Calculated properties

optB88-vdW run on CdGaSbTe in R3m finished: C44 = 15.83 GPa, Poisson's ratio (Voigt–Reuss–Hill average) = 0.294, polycrystalline P-wave velocity = 3.416 km/s, transverse wave speed c_T in a polycrystalline solid = 1.843 km/s, θ_D^el = 190.0 K
PET-OMat-S (machine-learned potential) run on ScAsS in P4/nmm finished: C44 = 37.29 GPa, Poisson's ratio (Voigt–Reuss–Hill average) = 0.255, polycrystalline P-wave velocity = 5.893 km/s, transverse wave speed c_T in a polycrystalline solid = 3.379 km/s, θ_D^el = 423.7 K
PET-OMat-S (machine-learned potential) run on Ti₂Ta₄CN₅ in P3m1 finished: C44 = 125.7 GPa, Poisson's ratio (Voigt–Reuss–Hill average) = 0.251, polycrystalline P-wave velocity = 6.710 km/s, transverse wave speed c_T in a polycrystalline solid = 3.869 km/s, θ_D^el = 580.2 K
PET-OMat-S (machine-learned potential) run on La2SnTe in R-3m finished: C44 = 37.33 GPa, Poisson's ratio (Voigt–Reuss–Hill average) = 0.292, polycrystalline P-wave velocity = 3.472 km/s, transverse wave speed c_T in a polycrystalline solid = 1.882 km/s, θ_D^el = 190.7 K
SevenNet-0 (machine-learned potential) run on KLi2PS4 in I-42m finished: C44 = 10.27 GPa, Poisson's ratio (Voigt–Reuss–Hill average) = 0.299, polycrystalline P-wave velocity = 4.216 km/s, transverse wave speed c_T in a polycrystalline solid = 2.259 km/s, θ_D^el = 267.8 K
PET-MAD-S 1.6 (machine-learned potential) run on NaAlTe2 in I-42d finished: C44 = 13.25 GPa, Poisson's ratio (Voigt–Reuss–Hill average) = 0.350, polycrystalline P-wave velocity = 3.027 km/s, transverse wave speed c_T in a polycrystalline solid = 1.456 km/s, θ_D^el = 150.8 K
DFT-PBEsol run on Sr₃NF₃ in Pm-3m finished: C44 = 33.45 GPa, Poisson's ratio (Voigt–Reuss–Hill average) = 0.234, polycrystalline P-wave velocity = 5.402 km/s, transverse wave speed c_T in a polycrystalline solid = 3.184 km/s, θ_D^el = 392.7 K
PET-OMat-S (machine-learned potential) run on Ir₂ZnAl in P4/mmm finished: C44 = 117.4 GPa, Poisson's ratio (Voigt–Reuss–Hill average) = 0.289, polycrystalline P-wave velocity = 4.934 km/s, transverse wave speed c_T in a polycrystalline solid = 2.686 km/s, θ_D^el = 371.7 K
PET-OMat-S (machine-learned potential) run on CoAuIn4 in P4/mmm finished: C44 = 21.55 GPa, Poisson's ratio (Voigt–Reuss–Hill average) = 0.364, polycrystalline P-wave velocity = 3.393 km/s, transverse wave speed c_T in a polycrystalline solid = 1.570 km/s, θ_D^el = 187.4 K
SevenNet-l3i5 (machine-learned potential) run on MnAl₂Si in P6₃/mmc finished: C44 = 42.01 GPa, Poisson's ratio (Voigt–Reuss–Hill average) = 0.317, polycrystalline P-wave velocity = 6.323 km/s, transverse wave speed c_T in a polycrystalline solid = 3.272 km/s, θ_D^el = 457.6 K
PET-OMAD-S (machine-learned potential) run on MgCd₄Te₅ in I-4m2 finished: C44 = 17.54 GPa, Poisson's ratio (Voigt–Reuss–Hill average) = 0.356, polycrystalline P-wave velocity = 3.214 km/s, transverse wave speed c_T in a polycrystalline solid = 1.521 km/s, θ_D^el = 157.1 K
DFT-PBEsol run on CdIn₂GeAs₄ in I-42m finished: C44 = 36.78 GPa, Poisson's ratio (Voigt–Reuss–Hill average) = 0.296, polycrystalline P-wave velocity = 4.114 km/s, transverse wave speed c_T in a polycrystalline solid = 2.215 km/s, θ_D^el = 246.7 K
PET-OMat-S (machine-learned potential) run on CsMg₄P₃ in P4/mmm finished: C44 = 8.48 GPa, Poisson's ratio (Voigt–Reuss–Hill average) = 0.242, polycrystalline P-wave velocity = 4.569 km/s, transverse wave speed c_T in a polycrystalline solid = 2.665 km/s, θ_D^el = 298.4 K
MACE-MPA-0 (machine-learned potential) run on LaSc2NO2 in P-3m1 finished: C44 = 99.53 GPa, Poisson's ratio (Voigt–Reuss–Hill average) = 0.245, polycrystalline P-wave velocity = 7.285 km/s, transverse wave speed c_T in a polycrystalline solid = 4.232 km/s, θ_D^el = 592.8 K
PET-OMat-S (machine-learned potential) run on HfCuNi in I4mm finished: C44 = 59.49 GPa, Poisson's ratio (Voigt–Reuss–Hill average) = 0.327, polycrystalline P-wave velocity = 4.416 km/s, transverse wave speed c_T in a polycrystalline solid = 2.239 km/s, θ_D^el = 305.8 K
MACE-MPA-0 (machine-learned potential) run on CdGa₂GeAs₄ in I-42m finished: C44 = 31.77 GPa, Poisson's ratio (Voigt–Reuss–Hill average) = 0.322, polycrystalline P-wave velocity = 4.043 km/s, transverse wave speed c_T in a polycrystalline solid = 2.074 km/s, θ_D^el = 236.3 K
DFT (LDA) run on RuCuTi₂ in Fm-3m finished: C44 = 81.45 GPa, Poisson's ratio (Voigt–Reuss–Hill average) = 0.404, polycrystalline P-wave velocity = 5.696 km/s, transverse wave speed c_T in a polycrystalline solid = 2.281 km/s, θ_D^el = 321.4 K
PET-OMAD-S (machine-learned potential) run on MgBePH in P3m1 finished: C44 = 32.07 GPa, Poisson's ratio (Voigt–Reuss–Hill average) = 0.213, polycrystalline P-wave velocity = 7.584 km/s, transverse wave speed c_T in a polycrystalline solid = 4.581 km/s, θ_D^el = 663.2 K
PET-MAD-S 1.6 (machine-learned potential) run on CaCuMgSi₂ in I-4m2 finished: C44 = 49.40 GPa, Poisson's ratio (Voigt–Reuss–Hill average) = 0.234, polycrystalline P-wave velocity = 6.114 km/s, transverse wave speed c_T in a polycrystalline solid = 3.605 km/s, θ_D^el = 450.0 K
rigid-ion Morse (force field) run on Ca₂Zn₃O₅ in R-3m finished: C44 = 89.07 GPa, Poisson's ratio (Voigt–Reuss–Hill average) = 0.291, polycrystalline P-wave velocity = 6.692 km/s, transverse wave speed c_T in a polycrystalline solid = 3.636 km/s, θ_D^el = 546.4 K
PET-OMat-S (machine-learned potential) run on NaInS₂ in P-3m1 finished: C44 = 16.11 GPa, Poisson's ratio (Voigt–Reuss–Hill average) = 0.270, polycrystalline P-wave velocity = 4.452 km/s, transverse wave speed c_T in a polycrystalline solid = 2.501 km/s, θ_D^el = 296.7 K
MACE-MPA-0 (machine-learned potential) run on HgRh₂NiC in P4/mmm finished: C44 = 65.41 GPa, Poisson's ratio (Voigt–Reuss–Hill average) = 0.349, polycrystalline P-wave velocity = 4.961 km/s, transverse wave speed c_T in a polycrystalline solid = 2.390 km/s, θ_D^el = 339.6 K
PET-OMAD-S (machine-learned potential) run on θ-TaN in P-6m2 finished: C44 = 186.5 GPa, maximum zone-centre phonon frequency ω_max of the modelled cell = 544.0 cm⁻¹, Poisson's ratio (Voigt–Reuss–Hill average) = 0.237, polycrystalline P-wave velocity = 6.179 km/s, transverse wave speed c_T in a polycrystalline solid = 3.627 km/s, θ_D^el = 544.4 K
DFT-PBEsol run on LaAuO in P4/nmm finished: C44 = 7.92 GPa, Poisson's ratio (Voigt–Reuss–Hill average) = 0.386
MACE-MPA-0 (machine-learned potential) run on Hf5Hg in P4/mmm finished: C44 = 57.27 GPa, Poisson's ratio (Voigt–Reuss–Hill average) = 0.339, polycrystalline P-wave velocity = 3.383 km/s, transverse wave speed c_T in a polycrystalline solid = 1.670 km/s, θ_D^el = 199.2 K
HISS run on Zn₆HfO₈ in Fm-3m finished: C44 = 89.48 GPa, Poisson's ratio (Voigt–Reuss–Hill average) = 0.326, polycrystalline P-wave velocity = 5.840 km/s, transverse wave speed c_T in a polycrystalline solid = 2.965 km/s, θ_D^el = 450.2 K
PET-OMat-S (machine-learned potential) run on GePb₂C₂Sn in P3m1 finished: C44 = 2.92 GPa, Poisson's ratio (Voigt–Reuss–Hill average) = 0.384
DFT-HSE06 run on ScAuPtZn in F-43m finished: C44 = 48.63 GPa, Poisson's ratio (Voigt–Reuss–Hill average) = 0.404
WC run on LiTaOsGe in F-43m finished: C44 = 129.8 GPa, Poisson's ratio (Voigt–Reuss–Hill average) = 0.308, polycrystalline P-wave velocity = 4.917 km/s, transverse wave speed c_T in a polycrystalline solid = 2.591 km/s, θ_D^el = 355.9 K
SevenNet-l3i5 (machine-learned potential) run on TaMoW₃ in I4mm finished: C44 = 69.17 GPa, Poisson's ratio (Voigt–Reuss–Hill average) = 0.386, polycrystalline P-wave velocity = 4.701 km/s, transverse wave speed c_T in a polycrystalline solid = 2.028 km/s, θ_D^el = 268.4 K
SevenNet-l3i5 (machine-learned potential) run on ScAg₂Si₂ in I4/mmm finished: C44 = 18.59 GPa, Poisson's ratio (Voigt–Reuss–Hill average) = 0.408, polycrystalline P-wave velocity = 4.666 km/s, transverse wave speed c_T in a polycrystalline solid = 1.836 km/s, θ_D^el = 236.8 K
HSE12s run on GaB3N3As in P3m1 finished: C44 = 144.1 GPa, Poisson's ratio (Voigt–Reuss–Hill average) = 0.249, Vickers hardness H_V from an empirical formula = 21.58 GPa, polycrystalline P-wave velocity = 9.200 km/s, transverse wave speed c_T in a polycrystalline solid = 5.319 km/s, θ_D^el = 845.0 K